DFT results

[r²SCAN+rVV10] methyl-terminated amorphous SiO₂ with residual OH (2.8 Si-CH₃ and 1.4 OH per nm²), a model of SiOCH, reaction OH* + Si(OH)(OtBu)3 → C12H27O4Si* + H2O (Si(OH)(OtBu)3 = tris(tert-butoxy)(hydroxy)silane), 1.45 nm² surface unit cell (remark: one patch of a glass that a learned potential made; the slab may have a lower form): interatomic distance across the newly formed Si–O bond in the relaxed product = 1.61 Å